Within DFT (PBEsol), orthorhombic Fe2PtPd [Pmmm, No. 47] is found to have a N(E) within ~0.2 eV of EF of 0.647 states/eV per atom, an average Fermi velocity of 4.432 10⁵ m/s, a spin polarization ratio near the Fermi energy of -45.39 % and a largest single-site spin moment (m_max) of 2.871 μB.